First-principles data

Formula & Symmetry & Case & Functional & Remark & Result \\
\hline
TiMo₂CN₂ & I4mm & - & DFT (PBEsol) & - & ρ0λ along c 51.49 10⁻¹⁶ Ω m² \\
TiNi2Al3 & P-3m1 & on the lattice of CoNi2Al3 & r2SCAN meta-GGA & - & ρ0λ along c 8.612 10⁻¹⁶ Ω m² \\
HfTaAg & P4/nmm & - & r2SCAN meta-GGA & - & ρ0λ along c 17.93 10⁻¹⁶ Ω m² \\
Y₂HfN₃ & P-3m1 & - & r2SCAN meta-GGA & - & ρ0λ along c 20.31 10⁻¹⁶ Ω m² \\
ScInC & R-3m & - & DFT (PBEsol) & doubtful: the cells may differ in a second way, such as a distortion that only some of them made, so their differences needn't come from the stated change & ρ0λ along c 18.44 10⁻¹⁶ Ω m² \\
BaRuZnGe₂ & I-4m2 & - & r2SCAN meta-GGA & - & ρ0λ along c 59.02 10⁻¹⁶ Ω m² \\
SrAuPdSi₂ & I-4m2 & - & r2SCAN meta-GGA & - & ρ0λ along c 10.93 10⁻¹⁶ Ω m² \\
LaCd₂SnGe & I4mm & - & DFT (PBEsol) & - & ρ0λ along c 14.86 10⁻¹⁶ Ω m² \\
PdNiGe & P4/nmm & under uniaxial strain of +1% in the [001] direction & r2SCAN meta-GGA & - & ρ0λ along c 32.23 10⁻¹⁶ Ω m²; energy difference ΔE with respect to the unstrained lattice 0.884 meV/atom; uniaxial tensile stress (negative in compression) 2.048 GPa \\
TiRu₂ & P-6m2 & - & DFT (PBEsol) & - & ρ0λ along c 13.57 10⁻¹⁶ Ω m² \\
AgIr₂Sn₂ & P-3m1 & - & r2SCAN meta-GGA & - & ρ0λ along c 21.12 10⁻¹⁶ Ω m² \\
HfRhPt & P63/mmc & - & r2SCAN meta-GGA & - & ρ0λ along c 10.37 10⁻¹⁶ Ω m² \\
LaPtAl₃ & I4mm & using the SrPtAl₃ cell parameters & DFT (PBEsol) & - & ρ0λ along c 17.26 10⁻¹⁶ Ω m² \\
CaCu₃Si & I4mm & - & r2SCAN meta-GGA & - & ρ0λ along c 10.79 10⁻¹⁶ Ω m² \\
SrAgLaIn & P4mm & on the lattice of SrMgLaIn & DFT (PBEsol) & - & ρ0λ along c 39.45 10⁻¹⁶ Ω m² \\
Ga₅Si & P-62m & - & r2SCAN meta-GGA & doubtful & ρ0λ along c 5.188 10⁻¹⁶ Ω m² \\